DFT results

| crystal | system | functional | remark | adsorption-induced vacuum level shift ΔE_vac (relative to the surface without adsorbate) [eV] |
|---|---|---|---|---|
| α-cristobalite SiO2(101) with 4.9 single silanols per nm² | adsorbed product of the step O-AlMe2* + H → O-AlMe* + CH4 (earlier: AlMe3 monomer binds at O-H and loses Me as CH4), coverage 0.61 per nm² | r²SCAN on r²SCAN+rVV10 geometries | the product may have lower forms | 0.02 |